Crystal & System & Method & Remark & Initial-state chemical shift of the O 1s binding energy from its mean in the defect-free film [eV] & O 1s binding energy shift in the initial-state approximation, relative to the same atom without the defect [eV] \\
\hline
amorphous indium gallium zinc oxide with an atomic ratio of In:Ga:Zn = 10:1:1 & O atom (bonded to 4 In; 3.34 Å from the defect) at an O vacancy holding one H (charge +1; as H on metal; the missing O was bonded to 3 In; nearest metals In at 1.9 Å, In at 2.2 Å, In at 2.8 Å, In at 3.3 Å and In at 3.6 Å) & r²SCAN & not checked against measurements; a learned potential made the glass; without the cell's charged background, about 0.2 eV higher per unit of positive charge; with the core hole its sign may differ & 0.36 & 0.23 \\